Calculations on Na₂CuSb₂ (C2/m, #12) with r2SCAN+rVV10 yield an absorption of a small sphere in water (400 to 700 nm) of 13 μm²/μm³ and an absorption of a small sphere in water (700 to 1350 nm) of 9.5 μm²/μm³. Calculations on Ag₄PdF₅ (I4/m, #87) with DFT (r2SCAN) yield a largest spin moment within a sphere of 1.25 μB.